First-principles data

Hf(HN(CH3)2)(N(CH3)2)3(NH2) adsorbed on Hf/N-terminated HfN(100) by rev-vdW-DF2 (remark: the program warned about an electronic state) → sum of net atomic Bader charges over the adsorbate -0.86 e, work function shift on adsorption at 1 adsorbate per 1.54 nm² -0.88 eV, highest-frequency harmonic mode of the adsorbate 3433 cm-1
tetragonal (P42/nmc) HfO2 with Sr on 3.12% of the cation sites and compensating vacancies on 1.56% of the O sites, clamped to the polar phase's (001) plane at -2% biaxial strain, in its own lowest orientation, one quasi-random Hf31SrO63 cell by r²SCAN+rVV10 (remark: not checked against measurements; the tetragonal cell is distorted, and is tetragonal only on average) → minimum pseudocubic lattice parameter 4.922 angstrom, pseudocubic lattice parameter b_pc, with a_pc ≤ b_pc ≤ c_pc 5.138 angstrom, largest of the three pseudocubic cell lengths 5.148 angstrom